Simulation summary

Crystal & Symmetry & System & Theory & Result \\
\hline
PbZnSeTe & R3m, No. 160 & - & MACE-MPA-0 (machine-learned potential) & heat of formation -0.38 eV per atom \\
LuScSi2O7 & C2, No. 5 & - & PBEsol & average volume per atom 11.9 Å^3/atom \\
CoAg & P4/nmm, No. 129 & - & EAM (force field) & bulk modulus 135 GPa \\
Cu3S4 & Fd-3m, No. 227 & using the Co3S4 cell parameters & PBEsol & electronic density of states near the Fermi level (within about 0.4 eV) 0.658 states/eV per atom \\